Simulation summary

According to r2SCAN, diffusion of the interstitial O along the coincidence interface of tetragonal MoSi2(110) with Ti-terminated TiN(111) (matched at 4:9 surface cells, rotated by 0.1°, TiN strained by 0.9% and 0.6%) (remark: this method missed its lab check; an idealized interface) has a defect segregation energy, E_seg, from the MoSi2 bulk to the boundary (negative for attraction) of -3.87 eV.